DFT results

SnCu<sub>2</sub>BaS<sub>4</sub> (space group P3<sub>1</sub>21)
functional: r2SCAN with spin-orbit coupling
CB-edge spin splitting Δ<sub>c</sub> from r2SCAN: 0.000 meV
linear-in-k spin-splitting parameter of the conduction band edge from r²SCAN: 0.01 eV Å
Rashba contribution to the spin texture at the conduction band edge (r2SCAN): 0.00 %
valence-band-edge valley splitting calculated with r²SCAN: 0.000 meV